Simulation summary

Q: What does r²SCAN+rVV10 give for the reaction Si-O + H2O → Si-OH + H-O of one molecule with one Si-O bond in a-SiO2 with a low mass density (at one 1.63 Å bond picked for a low transition state and for a low product, with the attacked Si bonded to 4 O, and the leaving O to 2 Si at an angle of 160° to the bond) (remark: the glass is a bond-switching model)?
A: The calculated HOMO–LUMO gap at Γ of the initial molecule-free cell is 6.31 eV, the calculated cell bandgap at the Γ point with the molecule adjacent, prior to reaction is 5.86 eV, the calculated Γ-point band gap of the cell at the transition state is 6.02 eV and the calculated HOMO–LUMO gap of the product cell at Γ is 6.16 eV.

Task: estimate the ωB97X-D3(BJ) result for gaseous Se(OEt)2 (name: diethoxoselenium).
Answer: zero-point energy 3.866 eV

Q: What does rev-vdW-DF2 give for the reaction MoF5* + SiCl3* → MoF4* + SiCl3F* on Si-terminated hexagonal MoSi2(10-11) (remark: further bonds break past the saddle)?
A: The Mo-F separation at the saddle point for the dissociating bond is 2.06 Å, the F···Si distance in the TS geometry (bond making) is 2.43 Å, the modulus of the imaginary harmonic frequency of the transition structure on a rigid slab is 192 cm⁻¹, the net Bader charge of the adsorbate at the transition state is -2.14 e and the ZPE difference between transition state and initial state is -0.04 eV.

Task: estimate the RPBE//rev-vdW-DF2 result for [CH3][N]1[SiH]2[N]([CH3])[C]12[CH3] adsorbed on Co(0001) (remark: the same calculation in rev-vdW-DF2 missed its lab check; some starts fell apart, so it may be short-lived).
Answer: adsorbate binding energy (negative = attractive) -2.28 eV and formation energy with CH4(g), NH3(g), SiH4(g) and H2(g) as reference species 4.02 eV

Task: estimate the HSE06 on r²SCAN geometries result for an O atom (bonded to 2 In and 2 Zn; 3.88 Å from the defect) at interstitial H (charge +1; as a hydroxyl; nearest metals Zn at 2.3 Å, Zn at 2.4 Å, Zn at 2.5 Å, Zn at 2.6 Å and Zn at 2.7 Å) in non-crystalline In-Zn oxide of metal composition In:Zn = 1:3 (remark: such values missed their lab check; a learned potential made the glass; the sign means little, as η is near 1).
Answer: ¹⁷O QCC (C_Q) 2.49 MHz

Q: What does LAK on r²SCAN geometries give for an O atom (bonded to 3 In; 3.06 Å from the defect) at an O vacancy (charge 0; the missing O was bonded to 1 In, 1 Ga and 2 Zn; nearest metals Ga at 1.6 Å, In at 1.7 Å, Zn at 2.4 Å, Zn at 2.5 Å and Zn at 3.5 Å) in amorphous InGaZnO_x (In/Ga/Zn molar ratio 4/1/1) (remark: such values missed their lab check; a learned potential made the glass)?
A: The ¹⁷O QCC (C_Q) is 5.07 MHz.

Q: What does HISS give for an O vacancy with added H near the interface of orthorhombic Hf0.5Zr0.5O2(100) on amorphous SiO2 (0.3 Å into the orthorhombic Hf0.5Zr0.5O2 from interface 1) (remark: one site in one model; the passivant doesn't stay bonded at the defect; includes a wider rearrangement of the stack; its depth differs with its charge; the same calculation in HSE06 missed its lab check)?
A: The trap level E_t(+3/+1) referenced to E_V of orthorhombic Hf0.5Zr0.5O2 is 4.13 eV.

Q: What does PBE0-D3(BJ)//ωB97X-D3(BJ) give for the gas-phase dissociative electron attachment e⁻ + SiMe(NC4H8) → SiMe⁻ + NC4H8 (ligand: pyrrolidino) (remark: not checked against measurements)?
A: The thermochemical threshold at 0 K is 2.92 eV.